1. C (Fd-3m), Au on C's site, charge +2, spin 1/2, about C3v symmetry, nucleus: C with 4 C at 1.53 to 1.57 Å, 2.56 Å from the atom with the most spin, mean of 6 alike: r2SCAN on HSE06 geometries (remark: in a test radical the isotropic part was over 25% off the all-electron value) carbon-13 contact hyperfine coupling 6.11 MHz, dipolar ¹³C hyperfine coupling constant T (A∥ = a_iso + 2T) 1.28 MHz
2. zinc blende silicon carbide, platinum substituting for silicon, 3C polytype, charge -1, spin 3/2, about Td symmetry, nucleus: C with 4 Si at 1.88 to 1.89 Å, 3.62 Å from the atom with the most spin, mean of 12 alike: r2SCAN on HSE06 geometries (remark: in a test radical the isotropic part was over 25% off the all-electron value) carbon-13 contact hyperfine coupling 1.40 MHz, dipolar ¹³C hyperfine coupling constant T (A∥ = a_iso + 2T) 0.18 MHz